{"compound": "MgO(100) covered by Co2AlSi2(01-11)", "method": "r²SCAN+rVV10", "d_min (film–substrate) [Å]": 1.84, "interface dipole [eV]": 2.47}
{"compound": "SrTiO3(110) covered by MnAs(10-10)", "method": "r²SCAN+rVV10", "d_min (film–substrate) [Å]": 1.88, "interface dipole [eV]": 0.929}
{"compound": "4H SiC(0001)B covered by ScB2(0001), lattice match 3", "method": "r²SCAN+rVV10", "d_min (film–substrate) [Å]": 2.38, "interface dipole [eV]": -1.34}
{"compound": "Zr3GeO8(101) covered by RhSi(100)", "method": "r²SCAN+rVV10", "d_min (film–substrate) [Å]": 1.72, "interface dipole [eV]": 1.23}
{"compound": "InNbO4(110) covered by TaB2(10-11)", "method": "r²SCAN+rVV10", "d_min (film–substrate) [Å]": 1.46, "interface dipole [eV]": 0.380}
{"compound": "NdCuS2(001) covered by Sb(0001)", "method": "r²SCAN+rVV10", "d_min (film–substrate) [Å]": 2.66, "interface dipole [eV]": -0.111}
{"compound": "MgO(100) covered by LaCu2(0001)", "method": "r²SCAN+rVV10", "d_min (film–substrate) [Å]": 2.12, "interface dipole [eV]": 1.52}
{"compound": "Fm-3m TiC(100) on I213 Hg3S2Cl2(100)", "method": "r²SCAN+rVV10", "d_min (film–substrate) [Å]": 2.26, "interface dipole [eV]": -1.16}
{"compound": "Ni3Sn4(100) covered by Ba3SnO(100)", "method": "r²SCAN+rVV10", "d_min (film–substrate) [Å]": 2.47}
{"compound": "I41/amd Mo2N(001) on P42/mnm GeO2(100)", "method": "r²SCAN+rVV10", "d_min (film–substrate) [Å]": 2.03, "interface dipole [eV]": -2.23}
{"compound": "Pm-3m LuMg(100) on P63mc AlN(10-10), fit 2", "method": "r²SCAN+rVV10", "d_min (film–substrate) [Å]": 2.15, "interface dipole [eV]": -0.294}
{"compound": "triclinic HfZrO4(110) [baddeleyite (110)] covered by AuSn(10-10)", "method": "r²SCAN+rVV10", "d_min (film–substrate) [Å]": 2.16, "interface dipole [eV]": 0.691}
{"compound": "Fd-3m HfW2(110) on F-43m AlSb(110)", "method": "r²SCAN+rVV10", "d_min (film–substrate) [Å]": 2.65, "interface dipole [eV]": -0.0496}
{"compound": "MgSb2O6(001) covered by NiTe2(0001)", "method": "r²SCAN+rVV10", "d_min (film–substrate) [Å]": 2.07, "interface dipole [eV]": -1.30}
{"compound": "InF3(01-12) covered by Bi4Se3(0001)", "method": "r²SCAN+rVV10", "d_min (film–substrate) [Å]": 2.28, "interface dipole [eV]": -0.0457}
{"compound": "AlGaAs2(112) [zincblende (110)] covered by Cr5B3(101)", "method": "r²SCAN+rVV10", "d_min (film–substrate) [Å]": 2.05, "interface dipole [eV]": 0.259}
{"compound": "NaCl(100) covered by YGe3(010)", "method": "r²SCAN+rVV10", "d_min (film–substrate) [Å]": 2.82, "interface dipole [eV]": 1.60}
{"compound": "R-3m Y2C(10-14) on Cmcm ZrSi2(010)", "method": "r²SCAN+rVV10", "d_min (film–substrate) [Å]": 2.30}
{"compound": "MgI2(0001) covered by tetragonal MoO2(101)", "method": "r²SCAN+rVV10", "d_min (film–substrate) [Å]": 3.03, "interface dipole [eV]": 0.571}
{"compound": "6H SiC(10-10) covered by ThSe(100)", "method": "r²SCAN+rVV10", "d_min (film–substrate) [Å]": 2.40, "interface dipole [eV]": -2.50}
{"compound": "Bi2S3(100) covered by Co2MnGe(110)", "method": "r²SCAN+rVV10", "d_min (film–substrate) [Å]": 2.21, "interface dipole [eV]": 0.180}
{"compound": "Li3Sb(100) covered by Nb3Si(100)", "method": "r²SCAN+rVV10", "d_min (film–substrate) [Å]": 2.39, "interface dipole [eV]": 1.60}
{"compound": "IrSb3(110) covered by RbCaF3(110)", "method": "r²SCAN+rVV10", "d_min (film–substrate) [Å]": 2.22}
{"compound": "P4/nmm HfSiS(001) on F-43m BeS(110), fit 2", "method": "r²SCAN+rVV10", "d_min (film–substrate) [Å]": 3.32, "interface dipole [eV]": 0.00989}
{"compound": "Pbam Y4C5(100) on Fm-3m CaS(100)", "method": "r²SCAN+rVV10", "d_min (film–substrate) [Å]": 2.61, "interface dipole [eV]": 1.26}
{"compound": "AlN(11-20) covered by Ti2GaN(0001), lattice match 4", "method": "r²SCAN+rVV10", "d_min (film–substrate) [Å]": 2.11, "interface dipole [eV]": 1.54}
{"compound": "trigonal SiO2(10-11) covered by rhombohedral Al2O3(01-12), lattice match 2", "method": "r²SCAN+rVV10", "d_min (film–substrate) [Å]": 1.62}
{"compound": "hexagonal GaN(11-20) covered by Ir(100)", "method": "r²SCAN+rVV10", "d_min (film–substrate) [Å]": 2.12, "interface dipole [eV]": 0.837}
{"compound": "Fm-3m SrCl2(110) on P3221 SiO2(01-11)", "method": "r²SCAN+rVV10", "d_min (film–substrate) [Å]": 2.09}
{"compound": "AlSb(110) covered by ScS(100)", "method": "r²SCAN+rVV10", "d_min (film–substrate) [Å]": 2.91, "interface dipole [eV]": -1.87}
{"compound": "BAs(100) covered by MoSi2(001)", "method": "r²SCAN+rVV10", "d_min (film–substrate) [Å]": 2.15}
{"compound": "Pnma Co2Si(001) on F-43m GaSb(110)", "method": "r²SCAN+rVV10", "d_min (film–substrate) [Å]": 2.43, "interface dipole [eV]": 0.360}